First-principles data

HSE06 run on Cu2ZnSnTe3Se (P1, #1) (remark: with a line 88% as strong at 167 cm⁻¹) finished: frequency of the strongest infrared line in HSE06 = 194 cm⁻¹
HSE06+D3 run on copper monofluorophosphate (CuPO3F) (P2_1/c, #14) (remark: with a line 82% as strong at 1244 cm⁻¹) finished: frequency of the strongest infrared line in HSE06 = 1127 cm⁻¹
HSE06 run on Ga2AlN3 (Cmc2_1, #36) (remark: with a line 85% as strong at 593 cm⁻¹) finished: frequency of the strongest infrared line in HSE06 = 562 cm⁻¹
HSE06 run on Cu3VO6 (Cmc2_1, #36) (remark: with a line 95% as strong at 632 cm⁻¹) finished: frequency of the strongest infrared line in HSE06 = 919 cm⁻¹
HSE06 run on CuCd2AlS4 (Cm, #8) (remark: with a line 94% as strong at 407 cm⁻¹) finished: frequency of the strongest infrared line in HSE06 = 347 cm⁻¹